DFT results

compound & symmetry & case & functional & remark & result \\
\hline
slab of hexagonal wurtzite GaN(0001) in contact on both sides with the (0001) surface of short-circuited cobalt electrodes & - & 8 cation planes thick, hcp Co strained to fit the film, abrupt single-domain model, at the interface that the polarization points away from & r2SCAN+rVV10 & not checked against measurements; an electrode reconstructed & d(outermost film cations–first electrode plane) 2.56 angstrom; buckling of the first electrode layer 0.12 angstrom; Bader charge per unit area of the electrode half nearer the interface 3.87 e/nm²; mean magnetic moment in the electrode's first plane 1.87 μB; average Bader charge of the film's outermost N atoms -1.54 e; greatest out-of-plane protrusion of the film's N atoms past its interfacial cation layer 0.71 angstrom \\
gaseous NbH4 & - & name: niobium tetrahydride & ωB97X-D3(BJ) & - & ZPVE 0.624 eV; lowest vibrational frequency in the harmonic approximation 407 cm-1; highest normal-mode frequency (harmonic) 1901 cm-1 \\
wurtzite GaN containing 16.7 at.% lutetium relative to total cations & - & (0001) film at -3% biaxial strain, one quasi-random Ga40Lu8N48 cell & LDA & not checked against measurements & open-circuit longitudinal sound velocity along the c axis 7.05 km/s \\
4H-SiC & - & H interstitial complexed with the O interstitial, in its lowest form at each charge & HSE & not checked against measurements & change in charged-state formation energy at EF = VBM, q = -1, hydrostatic ΔV/V = -1.5% 275 meV; change in charged-state formation energy at EF = VBM, q = -1, hydrostatic ΔV/V = +1.5% -268 meV; change in defect formation energy at +2% biaxial strain in the (001) plane for charge state -1, with the Fermi level at the VBM -846 meV; ΔE_form (-1% strain, uniaxial stress ∥ [100], q = -1, EF at VBM, most stable orientation) -37 meV; ΔE_form (+1% strain, uniaxial stress ∥ [100], q = -1, EF at VBM, most stable orientation) -245 meV \\
o-Hf0.25Zr0.75O2 (Pca2₁, polar) with 4.69% of O sites vacant and uncompensated & - & stress-free, one quasi-random Zr24Hf8O61 cell, uniform polarization reversal through the tetragonal structure & HSE06 on r2SCAN+rVV10 geometries & - & computed band-gap energy (at the transition state) 1.94 eV \\
gaseous NiF(dmamp) & - & name: (1-dimethylamino-2-methyl-2-propoxo)fluoronickel & PBE0-D3(BJ)//ωB97X-D3(BJ) & not checked against measurements; the double hybrid and the other functionals disagree & vertical electron affinity EA_v 0.39 eV \\
the reaction AlH3(N(CH3)3)* → AlH2(N(CH3)3)* + H* on Al-terminated θ-CuAl2(001) precovered with 8.2 Cl per nm² & - & 1.46 nm² cell & rev-vdW-DF2 & this method missed its lab check on clean surfaces' barriers; the surface itself rearranges; the saddle has no imaginary mode on a rigid slab; the layer rearranges into a higher form than its reference, and a lower one may exist & Ea from the adsorbed reactant 0.60 eV \\
B6 Nb5 & Cmmm & r2SCAN structure, axes a < c < b & HSE06 + Boltzmann transport with a constant mean free path & the same calculation in r2SCAN missed its lab check & apparent carrier conc. n_Hall at 295 K (from magnitude of avg. RH) 2.15 ×10²² cm⁻³; Hall mobility per nanometre of carrier mean free path (T = 295 K) 2.24 cm² V⁻¹ s⁻¹ \\